* MgLu₂HfO₆ (No. 146): PBEsol electron effective mass 0.42 electron masses
* SnTeSe4 (C2/m): sX-LDA (remark: doubtful) electron effective mass 0.29 electron masses
* BaAgO₄ (No. 2): r2SCAN electron effective mass 2.21 electron masses
* ordered Cd₀.₆Zn₀.₄S₀.₆Se₀.₄ (No. 160): PBEsol electron effective mass 0.10 electron masses
* Ag₂PdF₃Br (No. 38): OFR2 electron effective mass 0.83 electron masses
* In₇As₂P₅ (No. 160): r2SCAN electron effective mass 0.05 electron masses
* HgTlAlSeTe₃ (No. 1): TM (remark: doubtful) electron effective mass 0.20 electron masses
* K₂HfCl₄Br₂ (No. 87): r2SCAN+D3(BJ)-ATM (remark: doubtful) electron effective mass 1.96 electron masses
* NaBZrO₄ (No. 82): HISS electron effective mass 0.68 electron masses
* Gd3Rb2TlS6 (C2/m): HSE06 electron effective mass 0.66 electron masses
* YHSe₂ (No. 31): vdW-DF3-opt1 electron effective mass 0.86 electron masses
* SnGe₅Se₅Te (No. 156): HSE06 electron effective mass 0.23 electron masses
* GaVO₄ (No. 13): PBEsol+U electron effective mass 1.64 electron masses
* Y₂CuAgSe₄ (No. 8): r2SCAN+D3(BJ)-ATM electron effective mass 0.91 electron masses
* K₃In₂Br₅ (No. 139): r2SCAN+SOC electron effective mass 0.36 electron masses
* Lu₂BiPO₆ (No. 160): HSE06 electron effective mass 0.89 electron masses
* NaGaS₂ (No. 164): LMBJ electron effective mass 0.58 electron masses
* Sr2CdBiSb (Cmc21): r2SCAN electron effective mass 0.08 electron masses
* Hg₃GeSe₄ (No. 5): LDA electron effective mass 0.38 electron masses
* CsRb₂ReO₄ (No. 82): r2SCAN (remark: doubtful) electron effective mass 2.41 electron masses
* Sb₂OSSe (No. 12): r2SCAN+D3(BJ)-ATM electron effective mass 0.31 electron masses
* ordered In₂S₂Te₀.₅Se₀.₅ (No. 12): HISS+SOC electron effective mass 0.69 electron masses
* BaCa₂SrNb₂O₉ (No. 164): HSE06 electron effective mass 0.74 electron masses
* MgCu2SiS3Se (Cm): r2SCAN+SOC electron effective mass 0.25 electron masses
* Ca₂SnTe₃ (No. 164): MVS electron effective mass 0.41 electron masses
* RbBeSb (P-6m2): AM05 electron effective mass 0.46 electron masses
* P₂Se (No. 11): rSCAN (remark: doubtful: the gap is so narrow that the bands may be inverted) electron effective mass 0.21 electron masses
* ordered NaVBr₂.₅Cl₀.₅ (No. 38): r2SCAN+rVV10 (remark: not the ground state) electron effective mass 0.61 electron masses
* MgP2O6 (C2/m): optB88-vdW electron effective mass 0.48 electron masses
* HfSe₂I₂ (No. 12): rVV10 electron effective mass 0.62 electron masses
* Sn₃PbO₆ (No. 146): HLE17 electron effective mass 3.36 electron masses
* CuIn₃P₂S₂ (No. 115): r2SCAN+SOC (remark: doubtful: the gap is so narrow that the bands may be inverted) electron effective mass 0.07 electron masses